DFT results

| compound | system | method | minimum Mn-Cu distance [Å] | Bader charge on the manganese solute [e] | grain boundary expansion relative to the clean boundary, measured along the boundary normal [Å] | m_Mn, magnetic moment of the Mn solute [Bohr magnetons] |
|---|---|---|---|---|---|---|
| Mn solute at the Σ13(320)[001] symmetric tilt grain boundary of fcc Cu | on Cu sites, solute coverage 1.45 atoms/nm² | DFT-r2SCAN | 2.69 | 0.78 | 0.05 | 4.15 |